Computed values

With r2SCAN+rVV10 shifted to the HSE06 gap, we obtain for C$_{15}$H$_{17}$BrO$_{3}$S (space group P$\bar{1}$, No. 2) an energy at which direct absorption first reaches 1 per micrometre of 4.58 eV, a theoretical blueshift of the absorption onset from the bandgap of 0.29 eV, an energy at which direct absorption first reaches 10 per micrometre of 4.65 eV, a direct contribution to the absorption coefficient at 589 nm of 0.00 per μm and a limiting efficiency of a 0.5-micrometre-thick solar cell based on the direct absorption spectrum of 0.0 %. With r2SCAN+rVV10 shifted to the HSE06 gap, we obtain for C5H8O3S2 (space group P21/c) an energy at which direct absorption first reaches 1 per micrometre of 4.26 eV, a theoretical blueshift of the absorption onset from the bandgap of 0.19 eV, an energy at which direct absorption first reaches 10 per micrometre of 4.40 eV, a direct contribution to the absorption coefficient at 589 nm of 0.00 per μm and a limiting efficiency of a 0.5-micrometre-thick solar cell based on the direct absorption spectrum of 0.0 %. Calculations on K$_{2}$MoO$_{9}$P$_{2}$ (space group C2/c, No. 15) with r2SCAN shifted to the HSE06 gap yield an energy at which direct absorption first reaches 1 per micrometre of 4.53 eV, a theoretical blueshift of the absorption onset from the bandgap of 0.00 eV, an energy at which direct absorption first reaches 10 per micrometre of 4.64 eV, a direct contribution to the absorption coefficient at 589 nm of 0.00 per μm and a limiting efficiency of a 0.5-micrometre-thick solar cell based on the direct absorption spectrum of 0.0 %. With r2SCAN shifted to the HSE06 gap, we obtain for BeNa$_{2}$O$_{4}$Si (space group P2$_{1}$/c, No. 14) an energy at which direct absorption first reaches 1 per micrometre of 6.96 eV, a theoretical blueshift of the absorption onset from the bandgap of 0.44 eV, an energy at which direct absorption first reaches 10 per micrometre of 7.79 eV, a direct contribution to the absorption coefficient at 589 nm of 0.00 per μm and a limiting efficiency of a 0.5-micrometre-thick solar cell based on the direct absorption spectrum of 0.0 %. With r2SCAN+U+rVV10 shifted to the HSE06 gap, we obtain for Cl$_{4}$KV (space group I4$_{1}$/amd, No. 141) an energy at which direct absorption first reaches 1 per micrometre of 3.48 eV, a theoretical blueshift of the absorption onset from the bandgap of 0.05 eV, an energy at which direct absorption first reaches 10 per micrometre of 3.81 eV, a direct contribution to the absorption coefficient at 589 nm of 0.00 per μm and a limiting efficiency of a 0.5-micrometre-thick solar cell based on the direct absorption spectrum of 1.3 %. Calculations on BaGeH$_{2}$O$_{4}$ (space group Cc, No. 9) with r2SCAN shifted to the HSE06 gap yield an energy at which direct absorption first reaches 1 per micrometre of 6.05 eV, a theoretical blueshift of the absorption onset from the bandgap of 0.18 eV, an energy at which direct absorption first reaches 10 per micrometre of 6.84 eV, a direct contribution to the absorption coefficient at 589 nm of 0.00 per μm and a limiting efficiency of a 0.5-micrometre-thick solar cell based on the direct absorption spectrum of 0.0 %. Calculations on monoclinic (NH4)2SrFe(CN)6 (space group P21/c) with r2SCAN+rVV10 shifted to the HSE06 gap yield an energy at which direct absorption first reaches 1 per micrometre of 5.96 eV, a theoretical blueshift of the absorption onset from the bandgap of 0.05 eV, an energy at which direct absorption first reaches 10 per micrometre of 6.03 eV, a direct contribution to the absorption coefficient at 589 nm of 0.00 per μm and a limiting efficiency of a 0.5-micrometre-thick solar cell based on the direct absorption spectrum of 0.0 %. With r2SCAN shifted to the HSE06 gap, we obtain for F$_{4}$ORb$_{2}$S (space group Cmcm, No. 63) an energy at which direct absorption first reaches 1 per micrometre of 6.60 eV, a theoretical blueshift of the absorption onset from the bandgap of 0.12 eV, an energy at which direct absorption first reaches 10 per micrometre of 6.65 eV, a direct contribution to the absorption coefficient at 589 nm of 0.00 per μm and a limiting efficiency of a 0.5-micrometre-thick solar cell based on the direct absorption spectrum of 0.0 %. With r2SCAN shifted to the HSE06 gap, we obtain for CaF$_{4}$Rb$_{2}$ (space group I4/mmm, No. 139) an energy at which direct absorption first reaches 1 per micrometre of 8.14 eV, a theoretical blueshift of the absorption onset from the bandgap of 0.07 eV, an energy at which direct absorption first reaches 10 per micrometre of 9.01 eV, a direct contribution to the absorption coefficient at 589 nm of 0.00 per μm and a limiting efficiency of a 0.5-micrometre-thick solar cell based on the direct absorption spectrum of 0.0 %. With r2SCAN shifted to the HSE06 gap, we obtain for CdMnGa4S8 (space group P-4) an energy at which direct absorption first reaches 1 per micrometre of 3.53 eV, a theoretical blueshift of the absorption onset from the bandgap of 0.17 eV, an energy at which direct absorption first reaches 10 per micrometre of 4.19 eV, a direct contribution to the absorption coefficient at 589 nm of 0.00 per μm and a limiting efficiency of a 0.5-micrometre-thick solar cell based on the direct absorption spectrum of 1.3 %. Calculations on Cs3KCd2Br8 (space group P-3m1) with r2SCAN+rVV10 shifted to the HSE06 gap yield an energy at which direct absorption first reaches 1 per micrometre of 4.69 eV, a theoretical blueshift of the absorption onset from the bandgap of 0.02 eV, an energy at which direct absorption first reaches 10 per micrometre of 5.36 eV, a direct contribution to the absorption coefficient at 589 nm of 0.00 per μm and a limiting efficiency of a 0.5-micrometre-thick solar cell based on the direct absorption spectrum of 0.0 %. With r2SCAN+rVV10 shifted to the HSE06 gap, we obtain for C$_{12}$H$_{24}$B$_{2}$F$_{8}$GdNa$_{5}$O$_{21}$ (space group R32, No. 155) an energy at which direct absorption first reaches 1 per micrometre of 7.13 eV, a theoretical blueshift of the absorption onset from the bandgap of 0.14 eV, an energy at which direct absorption first reaches 10 per micrometre of 7.81 eV, a direct contribution to the absorption coefficient at 589 nm of 0.00 per μm and a limiting efficiency of a 0.5-micrometre-thick solar cell based on the direct absorption spectrum of 0.0 %. With r2SCAN+rVV10 shifted to the HSE06 gap, we obtain for C$_{9}$H$_{8}$Cl$_{2}$O (space group P2$_{1}$/c, No. 14) an energy at which direct absorption first reaches 1 per micrometre of 3.99 eV, a theoretical blueshift of the absorption onset from the bandgap of 0.24 eV, an energy at which direct absorption first reaches 10 per micrometre of 4.08 eV, a direct contribution to the absorption coefficient at 589 nm of 0.00 per μm and a limiting efficiency of a 0.5-micrometre-thick solar cell based on the direct absorption spectrum of 0.1 %. Calculations on GaHo$_{4}$S$_{9}$Sb (space group Aea2, No. 41) with r2SCAN shifted to the HSE06 gap (remark: 4f levels left out) yield an energy at which direct absorption first reaches 1 per micrometre of 3.20 eV, a theoretical blueshift of the absorption onset from the bandgap of 0.06 eV, an energy at which direct absorption first reaches 10 per micrometre of 3.39 eV, a direct contribution to the absorption coefficient at 589 nm of 0.00 per μm and a limiting efficiency of a 0.5-micrometre-thick solar cell based on the direct absorption spectrum of 2.7 %. With r2SCAN+U shifted to the HSE06 gap, we obtain for Rb2TlMn2F7 (space group I4/mmm) an energy at which direct absorption first reaches 1 per micrometre of 5.20 eV, a theoretical blueshift of the absorption onset from the bandgap of 0.40 eV, an energy at which direct absorption first reaches 10 per micrometre of 6.53 eV, a direct contribution to the absorption coefficient at 589 nm of 0.00 per μm and a limiting efficiency of a 0.5-micrometre-thick solar cell based on the direct absorption spectrum of 0.0 %. With r2SCAN+rVV10 shifted to the HSE06 gap, we obtain for SrBr2 (space group Pnma) an energy at which direct absorption first reaches 1 per micrometre of 5.87 eV, a theoretical blueshift of the absorption onset from the bandgap of 0.18 eV, an energy at which direct absorption first reaches 10 per micrometre of 6.33 eV, a direct contribution to the absorption coefficient at 589 nm of 0.00 per μm and a limiting efficiency of a 0.5-micrometre-thick solar cell based on the direct absorption spectrum of 0.0 %. Calculations on Cl$_{8}$Pb$_{2}$TlY (space group P2/m, No. 10) with r2SCAN shifted to the HSE06 gap + spin-orbit coupling yield an energy at which direct absorption first reaches 1 per micrometre of 3.79 eV, a theoretical blueshift of the absorption onset from the bandgap of 0.35 eV, an energy at which direct absorption first reaches 10 per micrometre of 4.36 eV, a direct contribution to the absorption coefficient at 589 nm of 0.00 per μm and a limiting efficiency of a 0.5-micrometre-thick solar cell based on the direct absorption spectrum of 0.2 %. With r2SCAN+U+rVV10 shifted to the HSE06 gap, we obtain for Rb3Mo2Cl9 (space group P63/mmc) an energy at which direct absorption first reaches 1 per micrometre of 3.90 eV, a theoretical blueshift of the absorption onset from the bandgap of 0.39 eV, an energy at which direct absorption first reaches 10 per micrometre of 4.38 eV, a direct contribution to the absorption coefficient at 589 nm of 0.00 per μm and a limiting efficiency of a 0.5-micrometre-thick solar cell based on the direct absorption spectrum of 0.1 %. With r2SCAN+rVV10 shifted to the HSE06 gap, we obtain for C$_{28}$H$_{26}$Cl$_{6}$N$_{4}$Pt (space group P$\bar{1}$, No. 2) an energy at which direct absorption first reaches 1 per micrometre of 3.36 eV, a theoretical blueshift of the absorption onset from the bandgap of 0.15 eV, an energy at which direct absorption first reaches 10 per micrometre of 3.69 eV, a direct contribution to the absorption coefficient at 589 nm of 0.00 per μm and a limiting efficiency of a 0.5-micrometre-thick solar cell based on the direct absorption spectrum of 2.2 %. With r2SCAN shifted to the HSE06 gap, we obtain for AgO$_{6}$TaW (space group P$\bar{3}$1c, No. 163) an energy at which direct absorption first reaches 1 per micrometre of 3.21 eV, a theoretical blueshift of the absorption onset from the bandgap of 0.18 eV, an energy at which direct absorption first reaches 10 per micrometre of 3.51 eV, a direct contribution to the absorption coefficient at 589 nm of 0.00 per μm and a limiting efficiency of a 0.5-micrometre-thick solar cell based on the direct absorption spectrum of 2.6 %. Calculations on Ba$_{2}$Fe$_{4}$Nd$_{2}$O$_{11}$ (space group Cmmm, No. 65) with r2SCAN+U shifted to the HSE06 gap (remark: 4f levels left out) yield an energy at which direct absorption first reaches 1 per micrometre of 3.64 eV, a theoretical blueshift of the absorption onset from the bandgap of 0.29 eV, an energy at which direct absorption first reaches 10 per micrometre of 3.79 eV, a direct contribution to the absorption coefficient at 589 nm of 0.00 per μm and a limiting efficiency of a 0.5-micrometre-thick solar cell based on the direct absorption spectrum of 0.7 %. Calculations on Pb8O5(AsO4)2 (space group C2/m) with r2SCAN shifted to the HSE06 gap yield an energy at which direct absorption first reaches 1 per micrometre of 3.44 eV, a theoretical blueshift of the absorption onset from the bandgap of 0.30 eV, an energy at which direct absorption first reaches 10 per micrometre of 4.13 eV, a direct contribution to the absorption coefficient at 589 nm of 0.00 per μm and a limiting efficiency of a 0.5-micrometre-thick solar cell based on the direct absorption spectrum of 1.3 %. Calculations on Br$_{6}$HgKSb (space group P312, No. 149) with r2SCAN+rVV10 shifted to the HSE06 gap yield an energy at which direct absorption first reaches 1 per micrometre of 3.26 eV, a theoretical blueshift of the absorption onset from the bandgap of 0.47 eV, an energy at which direct absorption first reaches 10 per micrometre of 3.91 eV, a direct contribution to the absorption coefficient at 589 nm of 0.00 per μm and a limiting efficiency of a 0.5-micrometre-thick solar cell based on the direct absorption spectrum of 1.0 %. Calculations on K5PuO6 (space group C2/m) with r2SCAN shifted to the HSE06 gap yield an energy at which direct absorption first reaches 1 per micrometre of 3.61 eV, a theoretical blueshift of the absorption onset from the bandgap of 0.07 eV, an energy at which direct absorption first reaches 10 per micrometre of 3.68 eV, a direct contribution to the absorption coefficient at 589 nm of 0.00 per μm and a limiting efficiency of a 0.5-micrometre-thick solar cell based on the direct absorption spectrum of 0.9 %.